Calculated properties

Task: estimate the PET-OMAD-S (machine-learned potential) result for tetragonal ZnSr$_4$ (space group I4/mmm) (under biaxial strain of +1.2% in the (100) plane).
Answer: average volume per atom 42.7 Å³ per atom